Calculated properties

monoclinic ordered RuNiSi₀.₅Ge₁.₅ [Pm] (with the lattice vectors of Co₂Ni₂SiGe₃) was studied in PBEsol, where its average nearest-neighbor distance ⟨dNN⟩ equals 2.305 Å and its average Ru-site bond length (10 nearest neighbors) equals 2.552 Å.
FeNiB2 [P21/m] (+1.5% uniaxial strain along [100], other dimensions held) was studied in PBEsol, where its average nearest-neighbor distance ⟨dNN⟩ equals 1.950 Å, its shortest center-to-vertex distance in the Fe coordination polyhedron equals 2.079 Å and its longest center-to-vertex distance in the Fe coordination polyhedron equals 2.167 Å.
A free-standing 2D crystal of HfSTe (both in-plane lattice constants changed by +2.4%) was studied in PBEsol, where its average nearest-neighbor distance ⟨dNN⟩ equals 2.652 Å, its vertical height h between the lowest and highest atoms equals 3.112 Å, its shortest center-to-vertex distance in the S coordination polyhedron equals 2.534 Å and its longest center-to-vertex distance in the S coordination polyhedron equals 2.534 Å.
HfZrO4 [P-4m2] (+3.6% uniaxial strain along [001], other dimensions held) was studied in PBEsol, where its average nearest-neighbor distance ⟨dNN⟩ equals 2.056 Å, its shortest center-to-vertex distance in the O coordination polyhedron equals 2.050 Å and its longest center-to-vertex distance in the O coordination polyhedron equals 2.062 Å.
hexagonal V₃Sb₂Se₃ [P-62m] (with the lattice vectors of V₃As₂Se₃) was studied in PBEsol, where its average nearest-neighbor distance ⟨dNN⟩ equals 2.473 Å and its average Sb-site bond length (6 nearest neighbors) equals 2.700 Å.
Within r2SCAN, rhombohedral ordered In₀.₅Al₁.₅O₃ [R-3] (with the lattice vectors of GaAl₃O₆) is found to have an average nearest-neighbor distance ⟨dNN⟩ of 1.835 Å and an average In-site bond length (6 nearest neighbors) of 2.101 Å.
Within PBE, TiVO4 [Cmmm] (on the lattice of TiNbO4) is found to have an average nearest-neighbor distance ⟨dNN⟩ of 1.966 Å and an average V-site bond length (6 nearest neighbors) of 1.991 Å.
Within r2SCAN, In4N2PSb [Cm] (+2% biaxial strain in the (001) plane, other dimensions held) is found to have an average nearest-neighbor distance ⟨dNN⟩ of 2.327 Å, a shortest center-to-vertex distance in the Sb coordination polyhedron of 2.734 Å and a longest center-to-vertex distance in the Sb coordination polyhedron of 2.872 Å.